tetragonal RuGeSi [P4/nmm] by r2SCAN+SOC => average volume per atom 15.1 Å³/atom